DFT results

GeSiO4 in C2221 was studied in r2SCAN, where its formation energy equals -2.40 eV/atom. A neutral Ba vacancy in BaZrO3 in I4/mcm (30-atom cell) was studied in PBE (remark: doubtful), where its net spin moment of the cell equals 1.977 μB. A free-standing 2D crystal of GeS2 in P42/nmc, tetragonal (1-layer slab) was studied in HSE06@PBE, where its calculated band gap equals 2.55 eV. As measured, bulk GeS2 (amorphous, glass) has an optical gap of 3.2 eV (approximate). ordered In0.5Al0.5As0.5Sb0.5 in R3m, rhombohedral was studied in PBE, where its lattice constant a equals 4.364 Å and its lattice constant c equals 21.63 Å.